Compound & Space group & Method & Shortest B–neighbor distance in the first coordination shell [Å] & Longest center-to-vertex distance in the B coordination polyhedron [Å] \\
\hline
monoclinic AlBN$_{2}$ & Cm & r2SCAN+rVV10 & 1.496 & 1.509 \\